dimer-reconstructed Si(100)-(2×1) surface with each dimer atom capped by one Cl, etch step (*Si)SiCl3 + HCl(g) → *SiH + SiCl4(g) (HCl breaking the last Si-Si back bond; once the site has reacted with 2 Cl2), 1.18 nm² cell by r²SCAN+rVV10 (remark: not checked against measurements; includes the strain of a crowded layer) => reactant adsorption energy before reaction (negative means binding) -0.21 eV, ΔE_rxn (separated reactants → separated products) -2.99 eV